First-principles data

rhombohedral Mg₂HgZn₂Se₅ (R3m), +1% uniaxial strain along [11-20] by HSE06 → computed smallest direct gap 1.449 eV, energy relative to the unstrained cell 0.445 meV/atom, uniaxial stress, positive in tension 0.553 GPa
monoclinic PbSnSSe (Cm) by vdW-DF3-opt1 → computed smallest direct gap 0.640 eV
rhombohedral Pb₃Zn₂Te₅ (R3m) by optB88-vdW → computed smallest direct gap 0.824 eV
AgHS (Aem2), -1.5% biaxial strain in the (100) plane by evGW0@PBEsol → computed smallest direct gap 3.784 eV